Simulation summary

formula; case; functional; slab HOMO energy vs. vacuum after reaction (any gas-phase product removed) [eV]; energy of the slab's lowest unoccupied state relative to the vacuum level after reaction and removal of any gas-phase product [eV]; change in outward dipole moment per cell from the pre-reaction to the post-reaction surface (any gaseous product removed) [e Å]
hydroxylated α-Al2O3(0001), with 15.3 bridging OH per nm²; reaction O-H* + Ti(OEt)4 → O-Ti(OEt)3* + EtOH (first ligand exchange), 1.37 nm² cell; r2SCAN+rVV10; -5.65; -1.78; -0.06